Calculated properties

Task: estimate the PBE result for the (001) surface of LaCoSi (lanthanum cobalt silicide) (space group P4/nmm).
Answer: E_surf 0.37 J m⁻²

Q: What does r2SCAN+rVV10 give for Cs2CaBr6 (cesium calcium bromide) (space group P2/m)?
A: The cell volume per atom is 40.1 Å³ per atom.

Q: What does embedded-cluster CASCI(3,5) on r2SCAN orbitals give for Cr³⁺:Rb2NaScF6 (p = 7 GPa)?
A: The ²E level is 1.965 eV, the ⁴A_2 → ⁴T_2 absorption energy is 1.815 eV, the ⁴T_2 Stokes shift is 0.329 eV and the luminescence photon energy ħω_em is 1.486 eV.

Q: What does r2SCAN give for Li3IrF6 (lithium iridium fluoride) (space group R3)?
A: The net magnetic moment μ is 0.00 μB per atom.

Task: estimate the VASP (HSE06 single points, Freysoldt) result for three-coordinated O vacancy next to Nb and Sr dopants in HfO2 (Δμ(O) = −1 eV).
Answer: trap depth Et for the first electron 2.42 eV, relaxation energy (1st e⁻) 1.12 eV, U_eff 0.651 eV and Eb 2.28 eV

Task: estimate the r2SCAN+rVV10 result for Pt6AuSb (platinum gold antimonide) (space group Fm-3m).
Answer: formation enthalpy -0.09 eV atom⁻¹

Q: What does PET-MAD give for the (001) surface of ThMn2Ge2 (thorium manganese germanide) (space group I4/mmm)?
A: The transition-state energy for CH4 dissociation (MLIP energies and geometries) is 0.48 eV, the E_ads(CH4, molecular) (MLIP energies and geometries) is -0.48 eV and the MLIP energy of adjacent coadsorbed CH4 fragments (MLIP-relaxed structures) is 0.13 eV.

Q: What does our DFT code (PBEsol) give for Ge: the Ge(001) surface with 3 O and 1 P added, structure 2a28c8?
A: The energy change from the start is -0.62 eV.

Q: What does r2SCAN give for BaMo2As2 (space group P4/mbm)?
A: The mass density is 7.28 g/cm^3, the cohesive energy Ec is 4.37 eV atom⁻¹ and the density of states at the Fermi level is 0.51 per eV per atom.

Task: estimate the r2SCAN result for sodium tetrafluoroberyllate (Na2BeF4) (space group Fddd).
Answer: calculated direct gap Eg^dir 7.70 eV

Q: What does learned potential, on a structure that it relaxed and DFT didn't give for the (001) surface of Nd2NiSb2 (neodymium nickel antimonide) (space group P-4m2)?
A: The hydrogen adatom adsorption energy Ead predicted by an ML potential on its own relaxed structure is 0.67 eV, the MLIP adsorption energy of CH3 (MLIP-relaxed structure) is 1.41 eV and the adsorption energy difference E_ads(H) − E_ads(CH3) from MLIP relaxations is -0.74 eV.

Q: What does learned potential, on a structure that it relaxed and DFT didn't give for the (112) surface of MnNi3Ga3Si2 (manganese nickel gallium silicide) (space group Cm)?
A: The C adsorption energy from a machine-learned potential (geometry optimized with that potential, not DFT) is 2.76 eV, the O adsorption energy from a machine-learned potential (geometry optimized with that potential, not DFT) is -0.39 eV and the MLIP-predicted adsorption energy difference (C minus O) at the MLIP-optimized geometry without DFT reoptimization is 3.15 eV.

Q: What does HSE06 give for RbYO2 (space group R-3m)?
A: The calculated direct gap Eg^dir is 5.34 eV.

Task: estimate the r2SCAN+rVV10 result for the (0001) surface of ThCu2As2 (thorium copper arsenide) (space group P-3m1).
Answer: E_surf 0.68 J m⁻²

Q: What does LDA give for Zr2AlGe (zirconium aluminum germanide) (space group Amm2)?
A: The formation enthalpy is -0.75 eV atom⁻¹.

Task: estimate the r2SCAN+rVV10 result for InAlF4 (indium aluminum fluoride) (space group C2/c).
Answer: net magnetic moment μ 0.00 μB per atom

Task: estimate the r2SCAN result for Rb2BeO2 (space group P21/c).
Answer: mass density 3.88 g/cm^3 and cohesive energy Ec 4.13 eV atom⁻¹

Q: What does our DFT code (PBE) give for Cu3Pd/Ni/Cu(111), 150 °C?
A: The minimum energy change for swapping with a second-layer atom is 0.22 eV, the adsorption energy per adsorbed CO is -1.39 eV and the vibrational frequency of the C–O stretch of CO on the atop site is 2060 cm⁻¹.

Task: estimate the r2SCAN+rVV10 result for lithium indium oxide (LiInO2) (space group Pna2_1).
Answer: m*_DOS,e 0.35 m0, effective electron mass mn* in the direction of lowest mass 0.35 m0, effective electron mass mn* in the direction of largest mass 0.37 m0, splitting between the lowest and next conduction bands at the conduction band minimum 3.18 eV, valence-band DOS effective mass 2.93 m0 and hole effective mass in the lightest direction 1.64 m0

Q: What does band-to-band tunnelling in the simulated diode, from HSE06-matched PBE bands give for GeSi with a thickness of 1.6 µm and a doping concentration of 1 × 10¹⁵ cm⁻³ (remark: an upper limit)?
A: The common logarithm of the tunnelling current at the onset of breakdown is -20 A/cm².

Task: estimate the r2SCAN result for a (111)-oriented intermetallic LaAuBi surface (space group F-43m).
Answer: E_surf 0.56 J m⁻²

Q: What does r2SCAN give for intermetallic IrInSn (space group F-43m)?
A: The energy above the lowest-energy combination of other phases is -2 meV/atom and the density of states at the Fermi level is 0.50 per eV per atom.

Task: estimate the r2SCAN result for Cs3Rb4GdO5 (cesium rubidium gadolinium oxide) (space group P1) (remark: the magnetic order is undecided).
Answer: maximum magnetic moment on an individual atom 6.81 μ_B, saturation magnetisation μ_0M_s 0.24 T and energy change from FM to the most stable non-FM ordering 0.0 meV per magnetic atom

Task: estimate the r2SCAN+rVV10 result for zinc chromate (ZnCrO4) (space group Cmcm).
Answer: mass density 4.29 g/cm^3, energy above the lowest-energy combination of other phases -58 meV/atom and cohesive energy Ec 4.61 eV atom⁻¹

Q: What does r2SCAN give for Zr3AlN (space group Cmcm)?
A: The mass density is 5.97 g/cm^3, the energy above the lowest-energy combination of other phases is -44 meV/atom, the cohesive energy Ec is 6.19 eV atom⁻¹ and the density of states at the Fermi level is 0.51 per eV per atom.

Task: estimate the r2SCAN result for BaBe3O4H (space group Pmn2_1).
Answer: mass density 4.36 g/cm^3 and cohesive energy Ec 5.60 eV atom⁻¹

Q: What does r2SCAN give for Pr5Fe2B6 (space group R-3m) (remark: 4f moments left out)?
A: The maximum magnetic moment on an individual atom is 1.82 μ_B, the saturation magnetisation μ_0M_s is 0.00 T, the modulus of the electron spin polarization P(EF) is 0.0 % and the energy change from FM to the most stable non-FM ordering is -42 meV per magnetic atom.

Task: estimate the r2SCAN+rVV10 result for AsS2 (space group Pm).
Answer: cell volume per atom 24.1 Å³ per atom

Q: What does r2SCAN+rVV10 give for the (001) surface of SrCd2Br6 (strontium cadmium bromide) (space group C2/m)?
A: The electron affinity χ from a semilocal functional is 4.08 eV and the ionisation energy I at the semilocal level is 7.57 eV.

Q: What does PBE give for NiAs-type titanium monosulfide?
A: The net magnetic moment μ is 0.00 μB per atom.

Task: estimate the VASP (PBEsol) result for silicon strained by −0.1% and containing 7.5×10¹⁴ boron atoms per cm³ (remark: the next with an even envelope).
Answer: next-level splitting 5.25 meV

Task: estimate the PET-MAD, on a structure that it relaxed and DFT didn't result for the (210) surface of MoNiP (molybdenum nickel phosphide) (space group Pnma).
Answer: carbon adatom adsorption energy Ead predicted by an ML potential on its own relaxed structure 2.30 eV, oxygen adatom adsorption energy Ead predicted by an ML potential on its own relaxed structure -0.41 eV and carbon adsorption energy minus oxygen adsorption energy with structures relaxed and evaluated by a machine-learning potential 2.71 eV